Calculated properties

Within r²SCAN+SOC, a neutral Te monovacancy in YAsTe in P4/nmm (calculated in a cell of 48 atoms) is found to have a density of states within about 0.4 eV of the Fermi level of 0.222 states/eV per atom.
S substituting for N (site 1 of 5) in Al5InN5As in P3m1 (1 in every 15 substituted) was studied in PBEsol+D3(BJ), where its density of states within about 0.4 eV of the Fermi level equals 0.140 states/eV per atom.